DFT results

[our DFT code (PBEsol)] Ge: the Ge(001) surface with 3 O and 1 P added, structure 3c8a07: energy from the start = -4.81 eV
[PBE] (10-10) hexagonal Y5CuPb3 surface (space group #193): work function = 3.86 eV
[PBE] BaYPb (space group I4/mmm): formation energy = -0.51 eV/atom
[PBE] KW4P5 (space group P63/mmc), (0001) surface: work function = 2.01 eV
[PET-MAD, on structures that it relaxed and DFT didn't] (210) cubic LaRhSi surface (space group #198) (remark: on (210), with the saddle 0.58 eV below the gas): barrier to splitting gaseous N2 by a learned potential, which relaxed the structures = 0.00 eV
[r2SCAN] orthorhombic CaTbAl6H (space group #38), no spin: formation energy = -0.29 eV/atom
[r2SCAN] hexagonal KNaO2 (space group #194): volume = 15.3 Å³/atom
[VASP (PBE, half hole)] H–Si–O–Si(NH)(NH)–OCH3 dimers: N 1s shift = -0.92 eV, Si 2p shift of the right atom = 3.03 eV
[r2SCAN] SrGa4O7 (space group C2/c): density = 4.65 g/cm³, energy above competing phases = 4 meV/atom, cohesive energy = 5.06 eV/atom
[our DFT code (PBE)] Au/Ir/Pd(111) at +1.1% strain: d-band centre = -3.73 eV, lowest exchange energy with the second layer = 0.44 eV, overpotential of oxygen reduction = 0.716 V, dissolution potential = 1.61 V
[PBE] BaMgGe (space group P4/nmm), (001) surface: surface energy = 0.25 J/m2
[r2SCAN+rVV10] triclinic CsInTi2O6 (space group #2): volume = 15.2 Å³/atom
[an estimate of Eu²⁺'s light (r2SCAN+U ΔSCF and a learned potential's force constants, scaled to measurement)] monoclinic KBa2Br5 (space group #14): estimated energy of Eu²⁺'s 5d-4f emission = 2.94 eV
[r2SCAN] (100) β-LiRhO2 surface: surface energy = 1.28 J/m2
[r2SCAN] (010) orthorhombic trinickel boride surface (space group #62): adsorption energy of C by r2SCAN = 1.83 eV, adsorption energy of O by r2SCAN = -0.63 eV, adsorption energy of C less that of O by r2SCAN = 2.46 eV
[evGW0 from r2SCAN] trigonal yttrium oxysulphide: least direct gap by evGW0 = 5.12 eV